Computed values

orthorhombic Ru2Ge (Immm, no. 71) by LDA -> formation energy 0.12 eV/atom